Simulation summary

transition-state theory on HSE06-D3(BJ)//r2SCAN+rVV10 run on methylated amorphous SiO2 (a model of SiOCH), with 2.8 Si-CH3 and 1.4 OH per nm², reaction O-H* + RuCp2 → O-Ru(C5H5)* + CpH (RuCp2 = bis(cyclopentadienyl)ruthenium), 1.45 nm² cell, gas at 10 Pa (remark: r2SCAN+rVV10 missed its lab check on sticking probabilities; a lower path may exist; one patch of a glass that a learned potential made; the slab may have a lower form) finished: log10 of the net rate per site in s⁻¹ at 150 °C, ignoring competing reactions = -19.6, log10 of the net rate per site in s⁻¹ at 250 °C, ignoring competing reactions = -15.0, log10 of the net rate per site in s⁻¹ at 350 °C, ignoring competing reactions = -12.1, log10 of the net rate per site in s⁻¹ at 450 °C, ignoring competing reactions = -10.2